With AM05, we obtain for AgAuIn₄Yb₂ (#38) (remark: doubtful: it includes the strain energy of another functional's geometry) a mixing enthalpy with respect to Cmcm YbAuIn₂ and Cmcm YbAgIn₂ of 2.845 meV per atom.